Computed values

When O interstitial in amorphous In-Ga-O (In:Ga = 1:1) (charge 0, as a peroxide ion, with O bonded to Ga at 1.94 Å, In at 2.27 Å, and O bonded to Ga at 1.89 Å, Ga at 2.07 Å) is calculated with r²SCAN (remark: a learned potential made the glass), the length of the O-O bond is 1.470 Å, the ω_max of the defect (harmonic, host fixed) is 888 cm^-1 and the mean q_Bader of that O is -0.71 e.
When an interstitially incorporated O2 molecule in amorphous indium-gallium oxide (In:Ga molar ratio of 1:5) (charge -1, as a superoxide ion, with O bonded to In at 2.30 Å, and O bonded to Ga at 2.14 Å) is calculated with r²SCAN (remark: a learned potential made the glass), the length of the O-O bond is 1.318 Å, the ω_max of the defect (harmonic, host fixed) is 1199 cm^-1 and the mean q_Bader of that O is -0.38 e.
When O interstitial in amorphous In-Ga-Zn-O (In:Ga:Zn = 2:1:3) (charge 0, as a peroxide ion, with O bonded to Zn at 1.98 Å, Zn at 2.06 Å, Zn at 2.07 Å, and O bonded to Zn at 1.92 Å, In at 2.20 Å) is calculated with r²SCAN (remark: a learned potential made the glass), the length of the O-O bond is 1.478 Å, the ω_max of the defect (harmonic, host fixed) is 877 cm^-1 and the mean q_Bader of that O is -0.71 e.
We ran r²SCAN on an interstitially incorporated O2 molecule in amorphous gallium-zinc oxide (Ga:Zn molar ratio of 1:2) (charge -1, as a superoxide ion, with O bonded to Zn at 2.07 Å, Zn at 2.28 Å, and O bonded to Zn at 2.00 Å) (remark: a learned potential made the glass) and found that its length of the O-O bond is 1.330 Å, its ω_max of the defect (harmonic, host fixed) is 1167 cm^-1 and its mean q_Bader of that O is -0.41 e.
We ran r²SCAN on self-trapped holes (a peroxide at charge +2) in amorphous In-Ga-Zn oxide (In:Ga:Zn = 2:3:1) (charge +2, as a peroxide ion, with O bonded to Zn at 1.89 Å, Ga at 1.94 Å, and O bonded to In at 2.07 Å) (remark: a learned potential made the glass) and found that its length of the O-O bond is 1.491 Å, its ω_max of the defect (harmonic, host fixed) is 874 cm^-1 and its mean q_Bader of that O is -0.66 e.